First-principles data

## Hf2Ti2S5Se3 (Pm), Cl substituting for Se (site 1 of 3), 1 in 6
r²SCAN+D3(BJ) results
ΔE_sub: -0.85 eV

## orthorhombic Mo5RuIrAl (Pmm2), neutral ruthenium antisite on the iridium site, 32 atoms per supercell
DFT (r2SCAN) results
density of states within about 0.4 eV of the Fermi energy: 0.611 states/eV per atom

## Cd5Zn3Se6Te2 (R3m), In substituting for Zn (site 1 of 3), 1 in 9
DFT-LDA results
remark: doubtful: it includes the strain energy of another functional's geometry
ΔE_sub: 0.38 eV

## NaSbS2, (001) film, about 11 Å thick, with Li for the outermost Na
DFT (PBEsol) results
⟨d_NN⟩: 2.514 angstrom
vertical distance between the top and bottom atoms: 8.618 angstrom
distance from a substituted site to the nearest host atom in the film: 2.532 angstrom

## monoclinic IrPt5Pd4Si5 (C2), middle dopant pair
DFT (PBEsol) results
density of states within about 0.4 eV of the Fermi energy: 0.331 states/eV per atom

## orthorhombic ZnIn5As5Sb (Fmm2), middle dopant pair
DFT-LDA results
remark: doubtful: it includes the strain energy of another functional's geometry
pair binding energy (negative = bound): -0.064 eV

## SrAuZn3 (I4mm), (100) surface, 4.3 Å film
r²SCAN+SOC results
surface energy: 0.88 J/m2

## tetragonal ZrPd14Au (P4/mmm), neutral carbon interstitial defect, 32 atoms per supercell
DFT (r2SCAN) results
density of states within about 0.4 eV of the Fermi energy: 0.890 states/eV per atom